Computed values

compound & symmetry & system & theory & remark & result \\
\hline
BaSr$_{2}$La$_{4}$O$_{9}$ & R3 & - & MACE-MPA-0 (machine-learned potential) & - & Debye temperature from elastic constants 251.2 K \\
V$_{4}$W$_{5}$ & C2/m & - & r2SCAN & - & calculated band gap 0.00 eV \\
ZrGe & Pnma & - & r2SCAN+D3(BJ) & - & electronic DOS in a window of about ±0.2 eV centered on the Fermi energy 0.223 states/eV per atom \\
BaPt$_{4}$Si$_{4}$ & I4/m & - & OFR2 & - & electronic DOS in a window of about ±0.4 eV centered on the Fermi energy 0.280 states/eV per atom \\
RbLi2BiCl6 & R-3 & (11-20) surface, 9.9 Å film & PBEsol & doubtful: the cell's symmetry or starting geometry may have kept it from a lower structure & surface formation energy 0.20 J/m2 \\
SrMnSb$_{2}$ & P4/nmm & (100)-oriented surface, film 8.7 angstroms in thickness & PET-OMat-S (machine-learned potential) & not the ground state & surface formation energy 0.38 J/m2 \\
IrCo$_{6}$Ni$_{5}$ & Cmmm & V$_{\mathrm{Ni}}^{0}$ defect (site 3 of 3), 36-atom host supercell & N12 & - & electronic DOS in a window of about ±0.4 eV centered on the Fermi energy 1.337 states/eV per atom; spin polarization P close to the Fermi level -55.21 %; net spin magnetisation per cell 39.92 μ_B; largest local spin magnetic moment μ$_{spin}$ 1.664 μ_B \\
Ta$_{2}$Ni$_{3}$Ge & P6$_{3}$/mmc & (10$\bar{1}$0)-oriented surface, film 8.4 angstroms in thickness & r2SCAN & - & electronic DOS in a window of about ±0.2 eV centered on the Fermi energy 1.352 states/eV per atom \\
BaNi$_{4}$O$_{8}$ & R$\bar{3}$m & Be$_{\mathrm{O}}$ defect (site 1 of 2), 1 in every 16 substituted & r2SCAN & doubtful: a label or description may not fit the structure that was computed & substitution energy -1.05 eV \\
Fe2PtPd & P2/m & - & HSE12s & - & electronic DOS in a window of about ±0.4 eV centered on the Fermi energy 0.313 states/eV per atom; spin polarization P close to the Fermi level -42.48 %; largest local spin magnetic moment μ$_{spin}$ 3.533 μ_B \\
ordered Zr$_{0.5}$Ti$_{0.5}$Pd$_{7}$ & P4/mmm & V$_{\mathrm{Pd}}^{0}$ defect (site 3 of 5), 32-atom host supercell & HSE06 & - & electronic DOS in a window of about ±0.4 eV centered on the Fermi energy 0.552 states/eV per atom \\
OsHBr$_{4}$Cl$_{2}$ & P$\bar{1}$ & - & HSE06+D3 & - & magnetization M 0.38 Bohr magnetons per atom \\
NbSn2PtS8 & P2/m & sheet, 1 layer & rVV10 & - & cleaving energy 0.38 J/m2 \\
MoW$_{2}$Pt$_{6}$Cu$_{3}$ & Cmmm & - & AM05 & doubtful: it includes the strain energy of another functional's geometry & enthalpy of formation -0.28 eV/atom \\
Ru2PtNiAl4 & R-3m & - & HSE06 & - & electronic DOS in a window of about ±0.2 eV centered on the Fermi energy 0.275 states/eV per atom \\
BaMnFeAs$_{2}$ & I$\bar{4}$m2 & (100)-oriented surface, film 7.9 angstroms in thickness & HSE03 & - & vacuum work function 3.72 eV \\
Sc3Ru2Ir & P-3m1 & - & PET-OMat-S (machine-learned potential) & - & V/N 16.6 Å^3/atom \\
ScGaAl2N4 & Cmmm & Ge substituting for Ga, 1 in 4 & PBEsol & doubtful & net spin magnetisation per cell 0.144 μ_B; largest local spin magnetic moment μ$_{spin}$ 0.049 μ_B \\
Zr2PtSi2 & P4/mbm & - & PET-OMat-S (machine-learned potential) & without LO-TO splitting & ω$_{max}$(Γ) 442 cm-1 \\
MgRuGa & Amm2 & (100)-oriented surface, film 10.5 angstroms in thickness & HSE06 & - & calculated band gap 0.00 eV \\
In2GaPSb2 & I-4m2 & (100) surface, 4.4 Å film & HSE06 & - & calculated band gap 1.37 eV \\
CrRh2 & - & (010) film, about 14 Å thick ({10-10} on the underlying hexagonal axes), with Co for the outermost Rh & PBEsol & doubtful & vacuum work function 4.98 eV \\
AuAs$_{2}$OF$_{11}$ & P1 & dopant pair: middle & LDA & - & electronic DOS in a window of about ±0.4 eV centered on the Fermi energy 0.070 states/eV per atom \\
Mo$_{3}$As$_{2}$P & R32 & - & RPA@r2SCAN & - & alloy formation enthalpy from the P$\bar{6}$m2 parent compounds MoP and MoAs 19.68 meV atom⁻¹ \\